Computed values

compound  space group  case  theory  remark  result
GaAs (gallium(III) arsenide)  -  vacancy–C defect pair (VAs–CAs), total magnetic moment 0 μB for q = +2 and 1 μB for q = +1  HISS  one charge is never the lowest (negative U); such values missed their lab check  emission FWHM at 0 K for electron capture in charge state +2 0.11 eV
gaseous Cu(OH)(iPr-amd)  -  name: (N,N'-diisopropylacetamidinato)(hydroxo)copper  ωB97M-V//ωB97X-D3(BJ)  -  N(2p) character of the attached electron's orbital in the anion's rearranged structure 71 %; Cu(3d) character of the attached electron's orbital in the anion's rearranged structure 19 %; C(2p) character of the attached electron's orbital in the anion's rearranged structure 5 %; RMS orbital radius r<sub>rms</sub> of the additional electron in the rearranged negative ion 2.1 Å
near-interface V_Ga for SiO<sub>2</sub> on polar-face Al<sub>0.25</sub>Ga<sub>0.75</sub>N  -  d = 1.2 Å from interface 2 into Al<sub>0.25</sub>Ga<sub>0.75</sub>N, (000-1) N-face of Al<sub>0.25</sub>Ga<sub>0.75</sub>N abutting SiO<sub>2</sub>, NN: 4 N  HSE06  one site in one model; the defect moves or rebonds away from this site  net spin magnetic moment in charge state -2 1 μ_B; shortest N-N distance across the vacancy in charge state -2 2.83 Å; largest atomic Hirshfeld spin population, on N, charge state -2 0.64 μ_B
monoclinic (P21/c) HfO2 with Y on 12.5% of the cation sites and compensating vacancies on 3.12% of the O sites, with the dopants clustered on neighbouring sites  -  stress-free, Hf28Y4O62 cell  HSE06 on r²SCAN+rVV10 geometries  not checked against measurements  calculated bandgap energy (counting any defect levels) 5.3 eV
Σ3 (111) symmetric tilt grain boundary about the [1-10] axis in CsCl-type RuAl, with Mo substituting for Ru  -  boundary loaded with 6.49 solute atoms per nm²  r²SCAN + Landauer transport  this method missed its lab check on pure metals' clean boundaries; may not be converged  ΔRA relative to the clean boundary 1.43 fΩ m²; resistance–area product (RA) 2.94 fΩ m²; electron reflection coefficient R (mean) 80.3 %; G/A (Landauer) 0.2734 ×10¹⁵ S/m²
thermal ALD of Mo on Mo(110) from MoF6, then CH3CH2OH  -  doses: 10 Pa for 2 s then 100 Pa for 10 s, with 5 s purges  a mean-field microkinetic model on rev-vdW-DF2 (worse than guessing on published processes)  this model missed its lab check; no growth of Mo, with solid MoF3 favoured; that may be false, as this functional puts deposition too far uphill  net per-cycle Mo growth at 200 °C 0.00 atoms/nm²
gas-phase reaction Al(Me-amd)Cl2 → Al(CH3)Cl2 + CH3NCNCH3  -  Me-amd: N,N'-dimethylacetamidinate  PBE0-D3(BJ)  the same calculation in ωB97M-V missed its lab check on main-group barriers; the saddle lies below the separated products; a bond opens before this saddle, over an unknown barrier  activation entropy at 298 K and 1 bar (one step) 10 J/(mol K)
quartz (silicon dioxide)  P3<sub>2</sub>21  O–Zr defect pair (O<sub>i</sub>–Zr<sub>Si</sub>), energetically preferred configuration in each charge state  HSE06  the supercell may bias an open shell's anisotropy; not checked against measurements  lowest principal value of the elastic dipole tensor for q = -1, E<sub>F</sub> = E<sub>VBM</sub> (positive = expansive) 1.6 eV; middle eigenvalue of the elastic dipole tensor, charge state -1, E<sub>F</sub> at the valence band maximum (positive for lattice expansion) 7.6 eV; largest principal value of the elastic dipole tensor in charge state -1 with the Fermi level at the VBM (positive for lattice expansion) 10.8 eV